Computed values

orthorhombic MnF2 in Pbca
functional: r2SCAN+U
maximum on-site magnetic moment: 4.26 Bohr magnetons
saturation magnetic polarisation Js: 0.00 T
FM stabilisation energy against the most favourable competing order: -12 meV per magnetic atom
experimental value: MnF2 (rutile, P42/mnm): ordered moment = 4.98 μB (for Mn, extrapolated to 0 K)

hexagonal Nb2FeAl3 in P6_3/mmc
functional: r²SCAN
formation energy from the elements: -0.41 eV atom⁻¹

RbCu3Te2 in P-3m1, (0001) surface
functional: r²SCAN
remark: may be polar
surface energy γ: 0.54 J/m^2

tetragonal LiAl5Te8 in P-42m
functional: HSE
calculated minimum direct band gap: 1.88 eV
calculated band gap with SOC: 1.87 eV

rhombohedral NaSc3Ga4Hf2N10 in R3m
functional: r²SCAN
ρ_calc: 6.58 g cm⁻³
energy above the lowest-energy combination of other phases: 29 meV atom⁻¹
E_coh: 5.64 eV atom⁻¹
density of states at the Fermi energy: 0.06 per eV per atom

cubic NaBiSe2 in Fd-3m
functional: G₀W₀@r2SCAN (with r2SCAN's spin-orbit coupling added)
calculated Eg^dir (G0W0+SOC): 1.85 eV
lowest direct bandgap relative to the fundamental bandgap (one-shot GW with spin-orbit interaction): 0.23 eV

trigonal NaTi9Ta4NS25 (0001) surface in P3, slab: large
functional: RPBE
remark: relaxed again to a c axis 11% longer than its try's
RPBE adsorption energy of H: -0.26 eV

tetragonal ScZrIr2 (311) surface in P4/mmm
functional: r²SCAN
WF: 3.57 eV